According to ωB97M-V/C-PCM//B3LYP-D4, the aqueous cleavage of the Si-Si bond of SiH(OSiH3)2-SiH3 (a cluster model of silicon's native oxide) by F⁻ (3 further explicit waters, etchant at 1 mol/L, associative path) (remark: this method missed its lab check) has a G(reactant complex) − G(separated reactants) at 25 °C of 29.5 kJ mol⁻¹, a Gibbs energy of activation Δ‡G for TS1 measured from the isolated reactants (formation of the Si-F bond, 25 °C) of 39.5 kJ mol⁻¹, a free-energy difference at 25 °C (first intermediate, an adduct, minus separated reactants) of 18.1 kJ mol⁻¹, a ΔG of the second intermediate vs. separated reactants (bond broken, new group bound to the center, 25 °C) of 33.8 kJ mol⁻¹, a Gibbs energy ΔG of transition state 3 (silicon–oxygen bond formation) at 25 °C with respect to the reactants at infinite separation of 41.8 kJ mol⁻¹ and a relative Gibbs energy of IM3 at 25 °C (bond broken, new group bound to the center, separated reactants = 0) of 40.0 kJ mol⁻¹.
At the r²SCAN level, F on C's site at the C core of the basal 90° Shockley partial in SiC (space group P63mc) (4H polytype, Burgers vector 1/3⟨1-100⟩, line along ⟨11-20⟩, glide plane (0001), core structure: glide set, with the double-period reconstruction, one defect per 12.3 Å of line) (remark: this method missed its lab check in Si) shows a binding energy to the dislocation in charge state +1 (positive = attractive) of 3.74 eV, a binding energy to the dislocation in charge state 0 (positive = attractive) of 4.02 eV and a binding energy to the dislocation in charge state -1 (positive = attractive) of 4.55 eV.